Computed values

When gaseous C2F⁻ (singlet, anion of: fluoroethynyl radical) is calculated with ωB97X-D3(BJ), the least positive Hirshfeld charge on one C atom is -0.63 e, the most positive Hirshfeld charge on one C atom is -0.25 e and the Hirshfeld charge on the F atom is -0.12 e.